Calculated properties

rev-vdW-DF2 run on molybdenum rhenium selenide MoReSe4 [Cm], sheet, 2 layers finished: workfunction = 4.5 eV
HISS+SOC run on barium magnesium silver germanide BaMgAgGe2 [I-4m2], (100)-oriented surface, 6.8 Å film finished: workfunction = 3.5 eV
PBEsol run on Co3PdNi6 [P21/m], (010) surface, 5.2 Å film finished: workfunction = 4.9 eV
r2SCAN run on barium strontium bismuth oxide Ba2Sr4Bi3O2 [I4/mmm], (101)-oriented surface, 9.9 Å film finished: workfunction = 2.9 eV